When an O atom (bonded to 1 In, 1 Ga and 1 Zn at 1.84 to 2.09 Å) in amorphous InGaZnO4 of low density (5.24 g/cm³) (defect-free, quenched sample 7) is calculated with HSE06 on r²SCAN geometries (remark: such values missed their lab check; a learned potential made the glass), the quadrupole coupling C_Q of ¹⁷O is 5.93 MHz.